monoclinic ZrO2 (P21/c), Mn on Zr's site, charge +2, spin 1/2, about C1 symmetry, nucleus: Mn with 6 O at 1.84 to 2.00 Å, part of the defect and with the most spin; DD-PBE0 on HSE06 geometries (remark: transition-metal guests' couplings missed their lab check; the ground state is unsure; may be spin-contaminated; the orbital term is left out, and may be large); A_iso(⁵⁵Mn): -339 MHz; axial hyperfine constant b(⁵⁵Mn) (A∥ = A_iso + 2b): 17.0 MHz
YCl3 + SiCl3 → YCl2 + SiCl4 (abstraction, gas phase); PBE0-D3(BJ)//ωB97X-D3(BJ) (remark: the same calculation in ωB97M-V missed its lab check on activation energies; the saddle lies below the separated products); activation enthalpy at 298 K relative to the separated reactants on the doublet surface: -42.5 kJ/mol
amorphous Ga-Zn oxide (Ga:Zn = 2:1), O atom (bonded to 1 Ga and 2 Zn; 1.96 Å from the defect) at an O vacancy (charge +2; the missing O was bonded to 2 Ga and 1 Zn; nearest metals Ga at 1.9 Å, Ga at 2.0 Å, Zn at 2.0 Å, Zn at 3.2 Å and Ga at 3.3 Å); r²SCAN (remark: such values missed their lab check; a learned potential made the glass; includes a lasting rearrangement of the glass); electric quadrupole coupling constant C_Q of the O-17 nucleus: 5.40 MHz; electric-field-gradient (EFG) asymmetry η: 0.40
amorphous Al2O3 with 7.2 F per nm², Si atom (in Cl2HSi; bonded to H and 2 Cl, and to O of the surface) of reacted SiHCl3 (split into Cl2HSi (on O) and Cl (on Al)), coverage 0.90 per nm²; HSE06 ΔSCF on r2SCAN+rVV10 geometries (remark: its lab check passed, but had no case like this; one small patch, and a learned potential made the glass; the surface is metastable, as it has a lower form; other products may be lower); binding energy Eb of the silicon 2p3/2 level with respect to the vacuum level of the surface without adsorbates (calibrated to one measured line): 109.16 eV
Bi atom inserted into amorphous WSi2, relaxed from the largest voids, site-averaged; r²SCAN (remark: a learned potential made the glass); net Bader charge on Bi at the saddle point of the lowest-barrier jump: 0.15 e; Bader volume of Bi at the transition state of the easiest hop: 21.4 Å^3; Bi magnetic moment at the saddle point of the easiest hop: 0 μB; nearest-neighbour distance of Bi at the saddle point of the lowest-barrier hop: 2.65 Å
amorphous ternary oxide containing gallium and zinc in a mole ratio of 1 to 1, Ga atom (bonded to 5 O at 1.83 to 2.12 Å), non-defective cell, melt-quench realization 3; r2SCAN with semicore states (remark: such values missed their lab check; a learned potential made the glass); ⁷¹Ga quadrupolar coupling constant C_Q: 15.4 MHz
polar orthorhombic hafnium(IV) oxide (#29), W on the Hf site, charge +1, spin 1/2, about C1 symmetry, nucleus: Hf with 7 O at 2.03 to 2.26 Å, 3.47 Å from the atom with the most spin; HSE (remark: hardly checked against measurements for such a metal; the electron may be partly the host's own; the isotropic part lacks core polarization); ¹⁷⁷Hf HFC principal value Aii (lowest in magnitude): 11.8 MHz; intermediate-magnitude principal value of the ¹⁷⁷Hf hyperfine tensor: 12.4 MHz; principal component of A(¹⁷⁷Hf) with the largest absolute value: 13.1 MHz
one Cs atom on free-standing monolayer 1T-PtSe2 with two Se vacancies, one in each face and as close as they can be; r2SCAN+rVV10 (remark: not checked against measurements); through-sheet diffusion barrier from where the atom lands: 3.58 eV